{"formula": "GaVO4", "sg": "I-4", "xc": "DFT (r2SCAN)", "nearest-neighbour bond length d(V–O) [Å]": 1.70, "nearest-neighbour bond length d(Ga–O) [Å]": 1.82}
{"formula": "SrMg9Ir2", "sg": "I41/amd", "xc": "DFT (r2SCAN)", "strontium 4d density of states at the Fermi energy per eV per strontium atom": 0.84, "iridium 5d density of states at the Fermi energy per eV per iridium atom": 0.40}